- AsCuNb2 [P21/m]: DFT (r2SCAN) quadrupole coupling size (As) 11.6 MHz, highest NQR line (As) 6.35 MHz
- Fe2Mg3Y4 [P2/m]: DFT (r2SCAN) states at the Fermi level 0.75 per eV per atom
- Fe2K9O7 [P213]: r²SCAN+U other spins edge below the valence band top 0.26 eV, other spins edge above the conduction band bottom 0.37 eV
- Ta2NiS6 [C2/m]: r²SCAN+rVV10 mean Bader basin volume (Ni) 12.0 Å³, mean Bader basin volume (Ta) 11.7 Å³, mean Bader basin volume (S) 22.6 Å³
- CuRh2Ti [P4/mmm]: DFT (r2SCAN) elastic constant (C11) 311 GPa, elastic constant (C12) 157 GPa, elastic constant (C13) 191 GPa, elastic constant (C33) 284 GPa, elastic constant (C44) 118 GPa, elastic constant (C66) 116 GPa
- ordered RuBr1.5Cl1.5 [Pm]: r²SCAN+rVV10 site moments (Ru) 0.20 μB
- NaAg5Cl6 [C2/m]: DFT (r2SCAN) nearest neighbours (Ag–Cl) 2.76 Å, nearest neighbours (Na–Cl) 2.79 Å
- Li3O8TiV3 [C2/m]: r²SCAN+U shifted to the HSE06 gap refractive index at 589 nm (nearly perpendicular to the ab plane) 1.95, refractive index at 589 nm (at 9° from a) 2.19, refractive index at 589 nm (along b) 2.45
- Sc2RuCu2 [I4/mmm]: DFT (r2SCAN) wavelength (dip in reflectance) 440 nm, reflectance (dip in reflectance) 40 %
- CoGeO6Rh2 [R3]: r²SCAN+U field gradient Vzz (Co) 10.3 ×10²¹ V/m², field gradient's asymmetry (Co) 0.00, quadrupole coupling size (Co) 105 MHz, highest NQR line (Co) 22.4 MHz, field gradient Vzz (Ge) 2.96 ×10²¹ V/m², field gradient's asymmetry (Ge) 0.00
- Ca2Pt3Ga5 [Ibam]: DFT (r2SCAN) interband ε2 (3 eV) 11, interband ε2 (5 eV) 8.5
- SnTi2Zn [I4/mmm], Sn-119 Mossbauer data: DFT (r2SCAN) isomer shift against CaSnO3 or SnO2 (Sn) 1.57 mm/s, quadrupole splitting (Sn) 1.05 mm/s, field gradient Vzz (Sn) -12.7 ×10²¹ V/m², field gradient's asymmetry (Sn) 0.00
- Ir3MnRh12 [P4/mmm]: DFT (r2SCAN) mean Bader basin volume (Mn) 10.0 Å³, mean Bader basin volume (Rh) 13.8 Å³, mean Bader basin volume (Ir) 15.3 Å³
- CsFO7P2Si [P21]: DFT (r2SCAN) mean Bader basin volume (Cs) 37.2 Å³, mean Bader basin volume (Si) 2.4 Å³, mean Bader basin volume (P) 2.8 Å³, mean Bader basin volume (O) 15.3 Å³, mean Bader basin volume (F) 15.0 Å³
- As4SSc5 [I4/m]: DFT (r2SCAN) field gradient Vzz (As) -0.51 ×10²¹ V/m², field gradient's asymmetry (As) 0.10, quadrupole coupling size (As) 3.85 MHz, highest NQR line (As) 1.93 MHz, field gradient Vzz (S) 0.15 ×10²¹ V/m², field gradient's asymmetry (S) 0.00
- SrLaPt10 [Pmmm]: DFT (r2SCAN) quadrupole coupling size (La) 70.0 MHz, highest NQR line (La) 15.0 MHz